1. gaseous HOI, name: hypoiodous acid: ωB97X-D3(BJ) distance between O and H 0.964 Å, distance between O and I 1.969 Å, angle subtended at O by H and I 106 °
2. RhCl(CO)2···H2O precursor complex on the gas-phase oxidative-addition pathway to RhH(OH)Cl(CO)2, 2S+1 = 1: ωB97X-D3(BJ) r(O–H) of the scissile bond 0.98 Å, bond order (Mayer) of the O–H bond broken on going from reactants to products 0.91, Rh–O distance (bond formed in the reaction) 2.16 Å, Mayer bond order of the new Rh–O bond made by the reaction 0.35, Rh–H distance (bond formed in the reaction) 2.44 Å, Mayer bond order of the new Rh–H bond made by the reaction 0.00
3. transition state of the gas-phase oxidative addition WCp2 + CH3OH → WH(CH3O)Cp2, singlet reaction channel: ωB97X-D3(BJ) O···H separation in the bond undergoing cleavage 1.24 Å, Mayer bond order of the breaking O–H bond 0.43, length of the developing tungsten–oxygen bond 2.23 Å, W–O Mayer bond order (forming bond) 0.39, length of the developing tungsten–hydrogen bond 1.82 Å, W–H Mayer bond order (forming bond) 0.44
4. the reactant complex of the gas-phase oxidative addition Ir(acac)(CO) + H2O → IrH(acac)(OH)(CO), singlet; acac: acetylacetonate: ωB97X-D3(BJ) r(O–H) of the scissile bond 0.97 Å, bond order (Mayer) of the O–H bond broken on going from reactants to products 0.94, Ir–O distance (bond formed in the reaction) 2.13 Å, Mayer bond order of the new Ir–O bond made by the reaction 0.42, Ir–H distance (bond formed in the reaction) 2.49 Å, Mayer bond order of the new Ir–H bond made by the reaction 0.00
5. transition state of the gas-phase oxidative addition Ir(C2H4)(acac) + H2O → IrH(C2H4)(acac)(OH), singlet path; acac: acetylacetonate: ωB97X-D3(BJ) O···H separation in the bond undergoing cleavage 1.40 Å, Mayer bond order of the breaking O–H bond 0.31, length of the developing iridium–oxygen bond 2.07 Å, Ir–O Mayer bond order (forming bond) 0.67, length of the developing iridium–hydrogen bond 1.59 Å, Ir–H Mayer bond order (forming bond) 0.71
6. the reactant complex of the gas-phase oxidative addition Ni(CO)3 + H2O → NiH(OH)(CO)3, singlet: ωB97X-D3(BJ) r(O–H) of the scissile bond 0.97 Å, bond order (Mayer) of the O–H bond broken on going from reactants to products 0.98, Ni–O distance (bond formed in the reaction) 2.27 Å, Mayer bond order of the new Ni–O bond made by the reaction 0.17, Ni–H distance (bond formed in the reaction) 2.73 Å, Mayer bond order of the new Ni–H bond made by the reaction 0.00
7. RhCl(CO)···CH3OH precursor complex on the gas-phase oxidative-addition pathway to RhH(CH3O)Cl(CO), spin triplet: ωB97X-D3(BJ) r(O–H) of the scissile bond 0.97 Å, bond order (Mayer) of the O–H bond broken on going from reactants to products 0.93, Rh–O distance (bond formed in the reaction) 2.41 Å, Mayer bond order of the new Rh–O bond made by the reaction 0.22, Rh–H distance (bond formed in the reaction) 2.58 Å, Mayer bond order of the new Rh–H bond made by the reaction 0.00
8. the gas-phase oxidative addition Ru(CO)4 + H2O → RuH(OH)(CO)4: ωB97X-D3(BJ) separation in the product of the oxygen and hydrogen atoms whose bond was cleaved 2.60 Å, Mayer bond order (MBO) of the cleaved O–H bond in the product 0.00, new Ru–O bond length in the product 2.06 Å, Ru-O Mayer BO (bond formed, product) 0.81, new Ru–H bond length in the product 1.62 Å, Ru-H Mayer BO (bond formed, product) 0.84
9. transition state for the oxidative addition reaction Ru(CO)3 + H2O → RuH(OH)(CO)3 in the gas phase, singlet reaction channel: ωB97X-D3(BJ) O···H separation in the bond undergoing cleavage 1.41 Å, Mayer bond order of the breaking O–H bond 0.35, length of the developing ruthenium–oxygen bond 2.08 Å, Ru–O Mayer bond order (forming bond) 0.50, length of the developing ruthenium–hydrogen bond 1.62 Å, Ru–H Mayer bond order (forming bond) 0.63
10. gas-phase reaction of Ni(CO)3 with H2O giving the oxidative-addition product NiH(OH)(CO)3: ωB97X-D3(BJ) separation in the product of the oxygen and hydrogen atoms whose bond was cleaved 3.34 Å, Mayer bond order (MBO) of the cleaved O–H bond in the product 0.06, new Ni–O bond length in the product 1.88 Å, Ni-O Mayer BO (bond formed, product) 0.82, new Ni–H bond length in the product 1.46 Å, Ni-H Mayer BO (bond formed, product) 0.78
11. Ir(acac)(CO) + CH3OH → IrH(CH3O)(acac)(CO) (oxidative addition, gas phase), acac: acetylacetonate: ωB97X-D3(BJ) separation in the product of the oxygen and hydrogen atoms whose bond was cleaved 2.84 Å, Mayer bond order (MBO) of the cleaved O–H bond in the product 0.04, new Ir–O bond length in the product 1.94 Å, Ir-O Mayer BO (bond formed, product) 0.85, new Ir–H bond length in the product 1.53 Å, Ir-H Mayer BO (bond formed, product) 0.96
12. gas-phase oxidative addition Ir(C2H4)Cp + H2O → IrH(C2H4)Cp(OH): ωB97X-D3(BJ) separation in the product of the oxygen and hydrogen atoms whose bond was cleaved 2.40 Å, Mayer bond order (MBO) of the cleaved O–H bond in the product 0.00, new Ir–O bond length in the product 2.03 Å, Ir-O Mayer BO (bond formed, product) 0.80, new Ir–H bond length in the product 1.58 Å, Ir-H Mayer BO (bond formed, product) 0.86
13. gas-phase reaction of Ru(C6H6) with CH3OH giving the oxidative-addition product RuH(C6H6)(CH3O): ωB97X-D3(BJ) separation in the product of the oxygen and hydrogen atoms whose bond was cleaved 2.37 Å, Mayer bond order (MBO) of the cleaved O–H bond in the product 0.04, new Ru–O bond length in the product 1.90 Å, Ru-O Mayer BO (bond formed, product) 0.83, new Ru–H bond length in the product 1.60 Å, Ru-H Mayer BO (bond formed, product) 0.91
14. reactant complex of the gas-phase oxidative addition Rh(C2H4)Cp + H2O → RhH(C2H4)Cp(OH), 2S+1 = 1: ωB97X-D3(BJ) r(O–H) of the scissile bond 0.97 Å, bond order (Mayer) of the O–H bond broken on going from reactants to products 0.96, Rh–O distance (bond formed in the reaction) 2.22 Å, Mayer bond order of the new Rh–O bond made by the reaction 0.28, Rh–H distance (bond formed in the reaction) 2.65 Å, Mayer bond order of the new Rh–H bond made by the reaction 0.00
15. transition state of the gas-phase oxidative addition RhCp + H2O → RhHCp(OH), on the triplet surface: ωB97X-D3(BJ) O···H separation in the bond undergoing cleavage 1.48 Å, Mayer bond order of the breaking O–H bond 0.34, length of the developing rhodium–oxygen bond 2.03 Å, Rh–O Mayer bond order (forming bond) 0.60, length of the developing rhodium–hydrogen bond 1.58 Å, Rh–H Mayer bond order (forming bond) 0.63
16. the transition state of the gas-phase oxidative addition RhCp + CH3OH → RhH(CH3O)Cp, triplet path: ωB97X-D3(BJ) O···H separation in the bond undergoing cleavage 1.46 Å, Mayer bond order of the breaking O–H bond 0.33, length of the developing rhodium–oxygen bond 2.02 Å, Rh–O Mayer bond order (forming bond) 0.53, length of the developing rhodium–hydrogen bond 1.58 Å, Rh–H Mayer bond order (forming bond) 0.63